Calculated properties

SiH₃ adsorbed on the bare (110) facet of W, intact molecule, surface coverage 0.88 nm^-2
functional: r2SCAN+rVV10
remark: partly dissociated, with a bond stretched by over 18%
d_min(Si_ads-W_surf): 2.49 Å
d_min(H_ads-W_surf): 1.82 Å
largest-magnitude change in Si-H bond length on adsorption (signed): 0.295 Å